Computed values

| Compound | Symmetry | System | Theory | Remark | Calculated smallest direct gap [eV] |
|---|---|---|---|---|---|
| CH6F6N3As | R-3m | at 4.5 GPa | rVV10 | doubtful: two programs disagree under rVV10 | 2.190 |
| rhombohedral TaLaMg$_2$O$_6$ | R$\bar{3}$, No. 148 | +3% [11$\bar{2}$0] uniaxial strain, lateral dimensions fixed | DD-RSH-CAM | - | 6.890 |
| hexagonal ZnSnSeTe | P6$_3$mc, No. 186 | - | r²SCANh | - | 1.470 |
| hexagonal PbCuLa$_3$S$_7$ | P6$_3$, No. 173 | - | sX-LDA | - | 1.705 |